Within DFT-PBEsol, Fe2AgSbTe4 (space group Aem2) (+1.2% biaxial strain parallel to (001)) is found to have a maximum distance from Fe to its first-shell neighbors of 2.550 Å and an ε⊥ (normal to the (001) plane) of -1.820 %.
In3ScMg2 (space group Cmmm) was studied in DFT (LDA) (remark: doubtful: it includes the strain energy of another functional's geometry), where its heat of formation equals -0.33 eV per atom.
Within SevenNet-0 (machine-learned potential), Ge4SnSTe2Se2 (space group C2/m) (remark: without LO-TO splitting) is found to have a highest-frequency Γ mode without LO–TO splitting of 153 cm⁻¹.
Within rVV10, CH3N3O2Se (space group P-1) is found to have a bulk elastic modulus of 16 GPa.
As measured, KMnCl3 (β, Pnma) has an ordered moment of 3.78 μB (for Mn, spiral magnetic structure). KMnCl3 (space group Pm-3m) was studied in rMGGAC, where its highest spin magnetic moment among all atomic sites equals 4.528 μ_B.
Pt8Li (space group I4/mmm) was studied in r2SCAN+SOC, where its atomic volume equals 14.8 Å3/atom.
In the lab, MnSO4 (α, Cmcm) shows a density of 3.47 g/cm³ (X-ray density, from lattice constants). Within DFT-PBEsol, manganese sulphate (space group C2/c) (remark: not the ground state) is found to have a calculated density of 3.117 g/cm³, a mean nearest-neighbour distance of 1.587 Å, a unit-cell parameter a of 7.955 Å, a unit-cell edge length b of 5.437 Å, a c of 7.501 Å and a lattice parameter β (conventional cell) of 97.30 °.
ordered Cd0.125Hg0.375Mg0.5S0.25Se0.75 (space group Cm) (uniaxial ε_[010] = +2%, ε⊥ = 0) was studied in rSCAN, where its computed minimum direct band gap equals 0.623 eV.
Within SCAN, ordered Mo0.5W0.5SiC2 (space group P3m1) (remark: doubtful: it includes the strain energy of another functional's geometry) is found to have a heat of formation of 0.19 eV per atom.
Within DFT-PBEsol, ordered RbI1.5Br0.5 (space group C2/m) (at the lattice parameters of K2I3Br) is found to have a computed band-gap energy of 1.87 eV.
Within DFT-r2SCAN, hafnium dioxide (space group Pa-3) (at the lattice parameters of PtO2) is found to have a CBM effective mass of 0.58 mₑ.
Within DFT-HSE06, BiKSSe (space group R3m) (50% unlike-species pairs, R3m ordering) is found to have a relative energy taking the R3m atomic ordering with 33% unlike-species pairs as zero of 0.499 meV atom⁻¹.